Calculated properties

Within r2SCAN+rVV10, tetrakis(dimethylamido)hafnium adsorbed on a full inhibitor layer of (dimethylamino)trimethylsilane (bound by SiMe3(NMe2) → SiC5H14N* + H*; 2.7 per nm²) on clean (111) face of CoSi2 exposing a Si-Co-Si triple layer (1.10 nm² cell) (remark: not checked against measurements) is found to have a molecular adsorption energy (negative if bound) of -0.75 eV.
The reaction Ru(acac)2(CO)2 → Ru(acac)(CO)2* + acac* (Ru(acac)2(CO)2 = bis(acetylacetonato)dicarbonylruthenium) on bare Cu(111) (1.48 nm² cell, gas at 10 Pa) was studied in transition-state theory on optB88-vdW//r2SCAN+rVV10 (remark: r2SCAN+rVV10 missed its lab check on sticking probabilities; a higher saddle may lie on the way; the adsorbed molecule has a nearly broken bond), where its Arrhenius activation energy of the reaction from the adsorbed state (250 °C) equals 0.24 eV, its log10 of the rate constant of the reaction from the adsorbed state in s⁻¹ (250 °C) equals 10.3 and its log10 of the forward rate per site in s⁻¹, ignoring the reverse reaction (250 °C) equals 4.1.
The reaction MoO2Cl2 → MoO2Cl* + Cl* at a full inhibitor layer of methanethiol (bound by MeSH → CH3S* + ½ H2; 6.2 per nm²) on bare TiN(100) slab (1.78 nm² cell) was studied in r2SCAN+rVV10 (remark: not checked against measurements; a product has no bond to the surface, and might desorb; other bonds change too), where its reaction energy (from the separated reactants to the adsorbed products) equals -0.84 eV.
The reaction MoO2Cl* + H2 → MoHOCl(OH)* on wurtzite CoO(0001) with 5.7 bridging OH per nm² (a model of cobalt's native oxide), carrying the product of MoO2Cl2 → MoO2Cl* + Cl* (1.40 nm² cell) was studied in r2SCAN+rVV10 (remark: other bonds change too), where its Bader charge of the reacting Mo atom at the transition state equals 2.43 e and its Bader charge of the reacting O atom at the transition state equals -1.09 e.
Bis(cyclopentadienyl)nickel adsorbed on a full inhibitor layer of aniline (bound by aniline → C6H6N* + ½ H2; 1.9 per nm²) on Ru(0001) (clean surface) (1.57 nm² cell, gas at 10 Pa) was studied in transition-state theory on rev-vdW-DF2//r2SCAN+rVV10 (remark: not checked against measurements; with estimated vibrations), where its log10 of the equilibrium fractional coverage by the intact molecule, ignoring reactions (250 °C) equals -6.4.
Within transition-state theory on optB88-vdW//r2SCAN+rVV10, tetrakis(dimethylamido)hafnium adsorbed on a full inhibitor layer of pinacolborane (bound by HBpin + H* → BC6H12O2* + H2; 1.7 per nm²) on amorphous Si3N4, surface groups: 4.3 NH2/nm² + 4.3 NH/nm² (1.16 nm² cell, gas at 10 Pa) (remark: not checked against measurements; one patch of a glass that a learned potential made; the slab has a lower form; with estimated vibrations) is found to have a log10 of the equilibrium fractional coverage by the intact molecule, ignoring reactions (250 °C) of -4.7.
Within transition-state theory on r2SCAN+rVV10, the reaction MoO2Cl2 → MoOCl2* + O* at a full inhibitor layer of pyridine (bound by pyridine → C5H4N* + ½ H2; 4.6 per nm²) on Mo(110) (clean surface) (1.54 nm² cell, gas at 10 Pa) (remark: not checked against measurements; from a constrained structure, not a true saddle; other bonds change too; the adsorbed precursor is ionized, so this holds only at about one per cell; the inhibitors move aside, over an unknown barrier; the rate leaves out the wait in a deeper state, so may be far too fast; the top may be a constrained point on the way into the layer; the top may be too high; with estimated vibrations) is found to have a log10 of the net rate per site in s⁻¹, ignoring competing reactions (550 °C) of 3.7.
The reaction [C4H12NSi]* + CoCp(CO)2 → [C4H12NSi]Co(C5H5)(CO)* + CO (CoCp(CO)2 = dicarbonyl(cyclopentadienyl)cobalt) at a full inhibitor layer of bis(dimethylamino)dimethylsilane (bound by SiMe2(NMe2)2 + H* → SiC4H12N* + C2H7N; 2.1 per nm²), less one molecule per cell, on amorphous SiO2 with 4.1 OH per nm² (1.45 nm² cell) was studied in rev-vdW-DF2//r2SCAN+rVV10 (remark: not checked against measurements; one patch of a glass that a learned potential made; the reference layer relaxed to a lower form; the slab has a lower form), where its transition-state energy (relative to the separated reactants) equals 1.36 eV, its activation barrier (from the adsorbed state) equals 1.95 eV, its reaction energy (from the separated reactants to the adsorbed products) equals 1.20 eV and its reaction energy (from the separated reactants to the separated products) equals 1.34 eV.
Within transition-state theory on rev-vdW-DF2//r2SCAN+rVV10, the reaction O-H* + Hf(NMe2)4 → O-Hf(NMe2)3* + HNMe2 (Hf(NMe2)4 = tetrakis(dimethylamido)hafnium) at a full inhibitor layer of butyl(dimethylamino)dimethylsilane (bound by SiMe2(nBu)(NMe2) + H* → SiC6H15* + C2H7N; 2.5 per nm²), less one molecule per cell, on amorphous HfO2 surface with an OH density of 6.7 nm⁻² (1.19 nm² cell, gas at 10 Pa) (remark: not checked against measurements; one patch of a glass that a learned potential made; with estimated vibrations) is found to have a Arrhenius activation energy of the reaction from the adsorbed state (250 °C) of 0.04 eV, a log10 of the rate constant of the reaction from the adsorbed state in s⁻¹ (250 °C) of 12.7, a log10 of the reverse rate constant in s⁻¹ (250 °C) of 7.9 and a log10 of the reaction probability per collision (250 °C) of -7.6.
The reaction MoCl5 → MoCl5* (between the inhibitors) at a full inhibitor layer of FC6H4NH2 (bound by FC6H4NH2 → C6H5NF* + ½ H2; 2.7 per nm²) on bare W(110) (1.48 nm² cell) was studied in r2SCAN+rVV10 (remark: not checked against measurements; the inhibitors move aside, over an unknown barrier), where its reaction energy (from the separated reactants to the adsorbed products) equals -3.15 eV.
Within optB88-vdW//r2SCAN+rVV10, MoO2Cl2 adsorbed on a full inhibitor layer of (dimethylamino)trimethylsilane (bound by SiMe3(NMe2) + H* → SiC3H9* + C2H7N; 2.3 per nm²), less one molecule per cell, on hydroxylated rutile SnO2(110), with 4.7 terminal OH and 4.7 bridging OH per nm² (1.29 nm² cell) (remark: not checked against measurements; sensitive to the slab's thickness) is found to have a molecular adsorption energy (negative if bound) of -0.84 eV.
Within rev-vdW-DF2//r2SCAN+rVV10, the reaction Ru(PhEt)(Et-chd) → Ru(PhEt)* + Et-chd (Ru(PhEt)(Et-chd) = (1-ethyl-1,4-cyclohexadiene)(ethylbenzene)ruthenium) on amorphous InGaZnO4 surface with an OH density of 6.9 nm⁻² (1.16 nm² cell) (remark: r2SCAN+rVV10 missed its lab check on barriers; a lower path may exist; crowded by its periodic images; one patch of a glass that a learned potential made; the saddle may be that of another motion; the slab has a lower form) is found to have an activation barrier (from the adsorbed state) of 1.57 eV.
Within optB88-vdW//r2SCAN+rVV10, H2 adsorbed on disordered RuO2 layer on Ru(0001), with 3.8 OH per nm² (a model of ruthenium's native oxide), carrying the product of O-H* + MoF6 → O-MoF5* + HF (1.57 nm² cell) (remark: not checked against measurements; its electronic state is in doubt; one patch of a glass that a learned potential made; the precursor's own reaction is doubtful) is found to have a molecular adsorption energy (negative if bound) of -0.15 eV.
The reaction Ru(EtCp)* + H2 → RuH* + EtCpH on amorphous WO3 with 4.1 OH per nm² (a model of tungsten's native oxide), carrying the product of O-H* + Ru(EtCp)(dmpd) → O-Ru(EtCp)* + Hdmpd (1.46 nm² cell, gas at 10 Pa) was studied in transition-state theory on r2SCAN+rVV10 (remark: not checked against measurements; a lower path may exist; a structure isn't fully relaxed; one patch of a glass that a learned potential made; the precursor's own reaction is doubtful; the product can fall back, so it assumes a further step that takes 1 s; with estimated vibrations), where its log10 of the net rate per site in s⁻¹, ignoring competing reactions (150 °C) equals -12.0, its log10 of the net rate per site in s⁻¹, ignoring competing reactions (250 °C) equals -11.9, its log10 of the net rate per site in s⁻¹, ignoring competing reactions (350 °C) equals -11.8 and its log10 of the net rate per site in s⁻¹, ignoring competing reactions (450 °C) equals -11.8.
Within r2SCAN+rVV10, MoCl5 adsorbed on a full inhibitor layer of butanal (bound by butanal → C4H7O* + ½ H2; 6.1 per nm²), less one molecule per cell, on Co(0001) (clean surface) (1.47 nm² cell) (remark: it binds more strongly between the inhibitors; the adsorbed precursor is ionized, so this holds only at about one per cell; the inhibitors move aside, over an unknown barrier; the reference layer relaxed to a lower form) is found to have a shortest distance from the molecule's Cl to an inhibitor's H of 2.61 Å, a height of the precursor's Mo above the undisturbed layer's top heavy atom of 1.7 Å and a net Bader charge of the adsorbed molecule of -0.68 e.
The reaction [C5H7O2]* + Mo(NMe2)4 → NMe2* + [C5H7O2]Mo(NMe2)3* (Mo(NMe2)4 = tetrakis(dimethylamido)molybdenum) at a full inhibitor layer of acetylacetone (enol) (bound by Hacac + OH* → C5H7O2* + H2O; 3.6 per nm²) on amorphous Al2O3 surface with an OH density of 7.2 nm⁻² (1.11 nm² cell, gas at 10 Pa) was studied in transition-state theory on optB88-vdW//r2SCAN+rVV10 (remark: not checked against measurements; from a constrained structure, not a true saddle; one patch of a glass that a learned potential made; the slab has a lower form; the top may be a constrained point on the way into the layer; with estimated vibrations), where its log10 of the rate constant of the reaction from the adsorbed state in s⁻¹ (250 °C) equals -15.4.